DFT results

When cesium iron iridium oxide (CsFeIrO6) (space group P312) is calculated with r²SCAN+U, the electric field gradient V_zz at Ir is -52.6 ×10²¹ V/m², the η_Q(Ir) is 0.00, the modulus of the iridium nuclear quadrupole coupling e²Qq/h is 1038 MHz and the highest ν_NQR(Ir) is 519 MHz.